Calculated properties

LAK on r²SCAN geometries run on amorphous InGaZnO4 generated with a cooling rate of 270 K/ps, O atom (neighbours Ga at 1.79 Å (which has 4 O), Zn at 1.93 Å (4 O), Zn at 1.99 Å (4 O); 2.6 Å from the defect) at interstitial H (charge -1; as H on metal; nearest metals Ga at 1.6 Å, Ga at 2.0 Å, In at 2.6 Å, Zn at 3.5 Å and Zn at 3.5 Å) (remark: such values missed their lab check; a learned potential made the glass; usually not the lowest form at this charge) finished: nuclear quadrupole coupling constant C_Q of ¹⁷O = 4.61 MHz, EFG asymmetry parameter η = 0.67